## LiTi3O4 (Cmmm, No. 65)
r2SCAN meta-GGA results
maximum first-shell O–neighbour separation r_max: 2.152 Å

## Ba3ZrTi2O9 (Cmmm, No. 65), -1.6% uniaxial deformation along [100]
DFT (PBE) results
maximum first-shell O–neighbour separation r_max: 2.114 Å
average lateral strain: 0.381 %

## GeSi2O6 (C222), +3.6% biaxial strain in the (100) plane
r2SCAN meta-GGA results
maximum first-shell O–neighbour separation r_max: 1.741 Å
(100) out-of-plane strain: -3.506 %

## GdTaO4 (P2/c, No. 13), +1% biaxial strain parallel to (001)
DFT (PBEsol) results
maximum first-shell O–neighbour separation r_max: 1.994 Å
(001) out-of-plane strain: -0.706 %

## M'-YTaO4, -0.8% uniaxial deformation along [100]
DFT (PBE) results
maximum first-shell O–neighbour separation r_max: 1.997 Å
average lateral strain: 0.288 %

## Pb2O3 (P2_1/c, No. 14), +1.2% uniaxial deformation along [100]
DFT (PBEsol) results
maximum first-shell O–neighbour separation r_max: 2.461 Å
average lateral strain: -0.313 %

## LaPb2TaO6 (C2/m, No. 12), +1.5% biaxial strain parallel to (001)
DFT (PBEsol) results
maximum first-shell O–neighbour separation r_max: 2.018 Å
(001) out-of-plane strain: -2.288 %

## gamma-TeO2, +0.75% biaxial strain parallel to (001)
DFT (PBE) results
maximum first-shell O–neighbour separation r_max: 2.104 Å
(001) out-of-plane strain: -0.338 %

## Mg2CdZn5O8 (Cm, No. 8), -0.5% biaxial strain parallel to (001)
r2SCAN meta-GGA results
maximum first-shell O–neighbour separation r_max: 2.205 Å
(001) out-of-plane strain: 0.579 %

## ZrWO5 (Pmn21)
DFT (PBEsol) results
maximum first-shell O–neighbour separation r_max: 2.066 Å

## PbSrHfSnO6 (Pmmm, No. 47)
DFT (PBE) results
maximum first-shell O–neighbour separation r_max: 2.078 Å

## HfTiO4 (Cm), +1% biaxial strain in the (010) plane
r2SCAN meta-GGA results
maximum first-shell O–neighbour separation r_max: 2.355 Å
(010) out-of-plane strain: -0.778 %